First-principles data

Ba2Co(SeO3)2Cl2 [#58] by r²SCAN+U => bulk over shear modulus 2.18, longitudinal sound speed 4.31 km/s, transverse sound speed 2.30 km/s, mean sound speed 2.57 km/s, Debye temperature 293 K, minimum lattice thermal conductivity 0.73 W/(m K)
ZrSnO4 [Cmmm] by DFT (r2SCAN) => electron effective mass 0.42 electron masses
Ca2CoNi3As4 [#115] by DFT (r2SCAN) => elastic constant (C11) 164 GPa, elastic constant (C12) 67.2 GPa, elastic constant (C13) 81.8 GPa, elastic constant (C33) 175 GPa, elastic constant (C44) 54.5 GPa, elastic constant (C66) 41.7 GPa
Sc3Ir7P4 [C2/m] by DFT (r2SCAN) => formation energy -1.01 eV per atom
KCdIrCl6 [#149], Ir-193 Moessbauer spectrometry by r²SCAN+rVV10 => isomer shift against Ir metal (Ir) -1.98 mm/s
CaRh2PdC [#123] by DFT (r2SCAN) => plasma frequency 3.41 eV, rms Fermi velocity 6.11 ×10⁵ m/s, resistivity times mean free path 27.6 ×10⁻¹⁶ Ω m², lowest plasma frequency 3.06 eV, highest plasma frequency 3.56 eV, resistivity times mean free path along best axis 23.7 ×10⁻¹⁶ Ω m²
SrIn8Bi6 [#148] by r²SCAN+rVV10 => plasma frequency 2.93 eV, rms Fermi velocity 4.90 ×10⁵ m/s, resistivity times mean free path 30.0 ×10⁻¹⁶ Ω m², lowest plasma frequency 2.39 eV, highest plasma frequency 3.16 eV, resistivity times mean free path along best axis 26.5 ×10⁻¹⁶ Ω m²
Mg3ZrRh2 [#38] by DFT (r2SCAN) => formation energy -0.47 eV per atom
Ba3Rh2Sn3 [Cmcm] by DFT (r2SCAN) => unscreened plasma energy of free electrons 2.75 eV, least unscreened plasma energy over polarisations 1.73 eV, lowest plasmon 10.73 eV, plasmonic quality −ε1/ε2 at 633 nm 0.10, sunlight absorbed by an opaque piece 48 %, daylight through a 10 nm film 41 %
YPtAg [#2] by DFT (r2SCAN) => states at the Fermi level 0.42 per eV per atom
Sr4RhAg3 [Pmm2] by DFT (r2SCAN) => mean Bader basin volume (Sr) 22.5 Å³, mean Bader basin volume (Rh) 37.0 Å³, mean Bader basin volume (Ag) 37.3 Å³
Cr2TiSe4 [#8] by DFT (r2SCAN) => magnetisation 0.66 T, spin polarisation at Fermi level 100 %
Ti2Nb6Rh [#12] by DFT (r2SCAN) => plasma frequency 4.07 eV, rms Fermi velocity 3.04 ×10⁵ m/s, resistivity times mean free path 9.92 ×10⁻¹⁶ Ω m², lowest plasma frequency 3.82 eV, highest plasma frequency 4.39 eV, resistivity times mean free path along best axis 8.79 ×10⁻¹⁶ Ω m²
Ba3InN [C2/m] by r²SCAN+rVV10 => plasma frequency 1.49 eV, rms Fermi velocity 2.68 ×10⁵ m/s, resistivity times mean free path 63.4 ×10⁻¹⁶ Ω m², lowest plasma frequency 0.75 eV, highest plasma frequency 2.17 eV, resistivity times mean free path along best axis 31.6 ×10⁻¹⁶ Ω m²
Ba2Pd4Sn3As [#115] by DFT (r2SCAN) => colour CIELAB (L*) 79, colour CIELAB (a*) 3, colour CIELAB (b*) 20, colour CIELAB (C*) 20
ordered Mg0.5Zn0.5Zr2 [#123] by DFT (r2SCAN) => interband ε2 (3 eV) 15, interband ε2 (5 eV) 6.4
Ba3TeSe2 [#164] by r²SCAN+rVV10 => mean Bader basin volume (Ba) 29.0 Å³, mean Bader basin volume (Te) 53.6 Å³, mean Bader basin volume (Se) 44.7 Å³
SrIn2PaCl8 [#47] by r²SCAN+rVV10 => distance to the next valence band of its spin 0.58 eV
SrMgAu [#62] by DFT (r2SCAN) => resistivity times mean free path along worst axis 26.3 ×10⁻¹⁶ Ω m²
Y3Pd4Ga4 [#71] by DFT (r2SCAN) => volume 18.9 Å³ per atom
Ba5As3H [#193] by r²SCAN+rVV10 => energy above hull 0.0 meV/atom, cohesive energy 3.79 eV/atom, density 5.25 g/cm³
V6MoMn5 [Immm] by DFT (r2SCAN) => field gradient Vzz (Mo) -0.89 ×10²¹ V/m², field gradient's asymmetry (Mo) 0.47, quadrupole coupling size (Mo) 0.475 MHz, highest NQR line (Mo) 0.137 MHz
Zr3B4 [#71] by DFT (r2SCAN) => colour CIELAB (L*) 72, colour CIELAB (a*) 0.00, colour CIELAB (b*) 0.00, colour CIELAB (C*) 0.00
Pd2V2O7 [#15] by DFT (r2SCAN) => electron effective mass 1.90 electron masses